[r2SCAN meta-GGA] SrNiIn4 [Cmcm]: net moment = 0.00 μB/atom
[r2SCAN meta-GGA] Sc2CuSi2 [P4/mbm]: net moment = 0.00 μB/atom
[r2SCAN meta-GGA] SrSn2O5 [Cmce]: net moment = 0.00 μB/atom
[r²SCAN+rVV10] RbK2TbV2O8 [P-3m1] (remark: 4f moments left out): net moment = 0.00 μB/atom
[r²SCAN+rVV10] Ca3Nb2O8 [C2/m]: net moment = 0.00 μB/atom
[r2SCAN meta-GGA] Li5Ni3N3 [P-62m] (remark: the magnetic order is undecided): net moment = 0.03 μB/atom
[r²SCAN+rVV10] Ru5Ir [P-62m]: net moment = 0.00 μB/atom
[r2SCAN meta-GGA] LuHgIn [P6_3mc]: net moment = 0.00 μB/atom
[optB86b-vdW] Ta2Se [P4/nmm]: net moment = 0.00 μB/atom
[r²SCAN+U] Li4Ti5V3O16 [Cm]: net moment = 0.00 μB/atom
[r²SCAN+rVV10] CrAu5 [Cmmm]: net moment = 0.00 μB/atom
[r2SCAN meta-GGA] Pd3Zn4 [Immm]: net moment = 0.00 μB/atom
[r²SCAN+rVV10] In4SnTe7 [Pc]: net moment = 0.00 μB/atom
[r²SCAN+rVV10] LiAu2Ga2 [P-3m1]: net moment = 0.00 μB/atom
[HSE06 hybrid DFT] tetragonal SrMoO4: net moment = 0.00 μB/atom
[r2SCAN meta-GGA] Ba2NiRuO6 [Fm-3m]: net moment = 0.40 μB/atom
[r2SCAN meta-GGA] K2Sn(BO3)2 [R-3m]: net moment = 0.00 μB/atom
[r2SCAN meta-GGA] DyMnFe [Imma] (remark: 4f moments left out): net moment = 0.00 μB/atom
[r2SCAN meta-GGA] Ba5Ag6 [Cmmm]: net moment = 0.00 μB/atom
[r2SCAN meta-GGA] CrTiVSe4 [Cm]: net moment = 0.00 μB/atom
[r2SCAN meta-GGA] Ca3SnH2 [Cmcm]: net moment = 0.00 μB/atom
[HSE06 hybrid DFT] rutile PdF2 [P4_2/mnm]: net moment = 0.00 μB/atom
[r2SCAN meta-GGA] NdNiGe2 [Cmcm] (remark: 4f moments left out): net moment = 0.00 μB/atom
[r2SCAN meta-GGA] Li2AuSn [F-43m]: net moment = 0.00 μB/atom